Calculated properties

Pt3S2Se4 in #12 / PBE+D3(BJ) / formation energy per atom -0.4 eV per atom
ordered Ge0.8Si0.2 in #12, As substituting for Si, 25% As / DFT (r2SCAN) / lattice constant a 13.27 Å / b lattice parameter 4.020 Å / unit-cell parameter c 9.793 Å / mean dopant-site bond length (CN = 4) 2.509 Å / relative change in volume per atom 2.186 %